the aqueous cleavage of the Hf-N bond of HfF3-NHHf(OH)3 (a cluster model of the oxidised surface of a nitride of Hf) by HCl, 3 further explicit waters, etchant at 1 mol/L, its parts already together, a path on which the metal first binds the new group by ωB97M-V/C-PCM//B3LYP-D4 (remark: this method missed its lab check; includes the metal's uptake of water; the metal may hold too few waters; forms with a further bridge, which can be much lower, were left out) => Gibbs energy of the reactant complex relative to the separated reactants (25 °C) -231.1 kJ/mol, Gibbs energy of the first transition state relative to the separated reactants (Hf-Cl forms, 25 °C) -210.4 kJ/mol, Gibbs energy of the intermediate relative to the separated reactants (with the bond whole and a new group other than water on the metal, 25 °C) -279.7 kJ/mol, Gibbs energy of the second transition state relative to the separated reactants (Hf-N breaks, 25 °C) -203.6 kJ/mol, Gibbs energy of the product complex relative to the separated reactants (25 °C) -307.4 kJ/mol
aqueous cleavage of the Si-O bond of SiF-O at a bridgehead of the cage Si(OSiH2O)3SiH (a cluster model of SiO2) by F⁻, 3 further explicit waters, etchant at 1 mol/L, associative path by PBE0-D3(BJ)/SMD//B3LYP-D4 (remark: this method missed its lab check) => Gibbs energy of the reactant complex relative to the separated reactants (25 °C) 42.2 kJ/mol, Gibbs energy of the first transition state relative to the separated reactants (Si-F forms, 25 °C) 49.9 kJ/mol, Gibbs energy of the intermediate relative to the separated reactants (adduct, 25 °C) 16.7 kJ/mol, Gibbs energy of the second transition state relative to the separated reactants (Si-O breaks, 25 °C) 58.9 kJ/mol, Gibbs energy of the product complex relative to the separated reactants (25 °C) 2.6 kJ/mol